* tetragonal KMgSbTe in #129: r2SCAN, for the best-conducting or the mean polarisation photon energy at which the interband ε2 reaches 1 for the best-conducting or the mean polarization 0.52 eV, Epl of the lowest plasmon mode (best-conducting or average polarization) 2.88 eV
* tetragonal Fe-Ni-Zn compound FeNi₆Zn in #123: r2SCAN volume 11 Å3/atom